Compound  Symmetry  Functional  Wavelength of the dip in R(λ) [nm]  Reflectivity at the dip wavelength [%]
CuPt-ordered AsIn2Sb  R3m  r2SCAN+rVV10  490  36
Y4RhSe3  Cmmm  r2SCAN meta-GGA  700  18
HfZr3N  Pm-3m  r2SCAN meta-GGA  460  50
rhombohedral Ni2ScSn2Zr  R3m  r2SCAN meta-GGA  530  41
orthorhombic CuPd6Ti2  Fmmm  r2SCAN meta-GGA  620  56
orthorhombic AlCuMg  Fmmm  r2SCAN meta-GGA  660  70
orthorhombic BaGe2Ru2  Fddd  r2SCAN meta-GGA  670  42
tetragonal GaMnZn2  I4/mmm  r2SCAN meta-GGA  670  49
Zr3TiRh4  P4/mmm  r2SCAN meta-GGA  450  44
monoclinic GeS3Te2Y6  C2/m  r2SCAN meta-GGA  530  26
monoclinic Bi5Pd2Sr4  P2/m  r2SCAN+rVV10  600  45
rhombohedral Al7Ca2  R-3m  r2SCAN meta-GGA  500  68